DFT results

crystal; case; functional; remark; result
ferroelectric orthorhombic hafnium(IV) oxide; Si_Hf–Ti_Hf pair, charge -3, spin 3/2, about C1 symmetry, nucleus: O with 1 Si at 1.67 Å, 1 Hf at 2.11 Å and 1 Ti at 2.20 Å, 2.2 Å from the atom with the most spin; r2SCAN on HSE06 geometries; "a state with opposed spins is lower; the ground state is unsure; the electron may be partly the host's own; the sign means little, as η is near 1"; nuclear quadrupole coupling constant of ¹⁷O -2.79 MHz
θ-aluminum(III) oxide; N_O–N_O pair, charge +1, spin 1/2, on the O site with 3 Al at a mean 1.79 Å and the O site with 3 Al at a mean 1.79 Å, about C2h symmetry, nucleus: O with 3 Al at 1.76 to 1.88 Å, 2.96 Å from the atom with the most spin, mean of 4 alike; r2SCAN on HSE06 geometries; this charge is never the stable one; "nuclear quadrupole coupling constant of ¹⁷O 2.54 MHz; ∫(ρ↑ − ρ↓) dV over the atom's Voronoi cell 0.009 electrons"
baddeleyite (zirconium(IV) oxide); Sr_Zr–Ta_Zr pair, charge 0, spin 1/2, about C1 symmetry, nucleus: O with 1 O at 2.09 Å and 4 Zr at 2.22 to 2.47 Å, 2.09 Å from the atom with the most spin; r2SCAN on HSE06 geometries; this charge is never the stable one; "nuclear quadrupole coupling constant of ¹⁷O -6.32 MHz; ∫(ρ↑ − ρ↓) dV over the atom's Voronoi cell 0.424 electrons"